formula	symmetry	functional	remark	E_form [eV/atom]
TiCuCdSe4	I-4	MACE-MPA-0 (machine-learned potential)	doubtful: it relaxed to a cell whose proportions differ from the given one's by over 8%	-0.54